gas-phase reaction SiH2F2 → SiH2F + F / CCSD(T)//PBE0-D3(BJ) / bond dissociation enthalpy at 298 K 665.2 kJ mol⁻¹
the gas-phase reaction Sb(NMe2) → Sb + NMe2 / ωB97M(2)//PBE0-D3(BJ) (remark: not checked against measurements; a ground state's spin is unsure) / bond dissociation enthalpy at 298 K 189.8 kJ mol⁻¹
gas-phase reaction SbFCl2 → SbCl2 + F / PBE0-D3(BJ) / bond dissociation enthalpy at 298 K 438.9 kJ mol⁻¹ / ΔS(298 K, 1 bar) for the reaction 133 J/(mol K)
gas-phase reaction AlCl2Br → AlClBr + Cl / ωB97M-V//PBE0-D3(BJ) (remark: not checked against measurements) / bond dissociation enthalpy at 298 K 484.2 kJ mol⁻¹ / Gibbs free energy of reaction at 298 K and 1 bar 443 kJ mol⁻¹ / Gibbs free energy of reaction at 500 K and 1 bar 415 kJ mol⁻¹ / Gibbs free energy of reaction at 700 K and 1 bar 386 kJ mol⁻¹